Simulation summary

MgTiNi (space group P4/nmm) by PBEsol -> density of states within about 0.2 eV of the Fermi level 0.827 states/eV per atom, shear modulus (Hill average) 42.82 GPa, Young's modulus (Hill average) 109.1 GPa, elastic constant C11 142.8 GPa, elastic constant C12 51.15 GPa, elastic constant C13 62.65 GPa
Ba9LaAu4Bi2 (space group P1), pair in the close arrangement by r2SCAN (remark: doubtful: the reference from which the result counts may be unsound) -> interaction energy of the pair (negative for attraction) -0.314 eV
WAlO4 (space group Cmmm), (100) surface, 9.5 Å film by HSE06 -> density of states within about 0.2 eV of the Fermi level 0.129 states/eV per atom
Sr2Ni3RuGe4 (space group C222) by MACE-MPA-0 (machine-learned potential) -> elastic Debye temperature 292.8 K
Cs5CuO2Te (space group P4/mmm), zinc-for-copper substitution (Zn_{Cu}), 1/4 substitution by r2SCAN -> lattice constant a 5.997 Å, lattice constant c 9.599 Å, mean distance from the doped site to its 2 nearest neighbours 1.746 Å, change in volume per atom 1.473 %
Ta3W2Mo3(010) slab (space group Immm), 6.7 Å thick by HSE06 -> density of states within about 0.2 eV of the Fermi level 0.683 states/eV per atom
BaMnCoP2(100) slab (space group I-4m2), 7.6 Å thick by PBEsol -> surface energy 1.50 J/m2
Pd3Te4 (space group I4_1/amd), nickel-for-palladium substitution (Ni_{Pd}) (4-fold site), 1/12 substitution by PBEsol -> substitution energy 0.37 eV